formula  system  theory  mean number of bonds to the surface [per molecule]  mean bond length from the molecule's C to the surface's Ir [Å]
bare Ir(111) substrate  ordered monolayer of the alkyne C8H6 (R-C≡CH → RCC* + ½ H2, R = phenyl), 2-molecule cell, 3.93 molecules/nm²  rev-vdW-DF2  4  2.06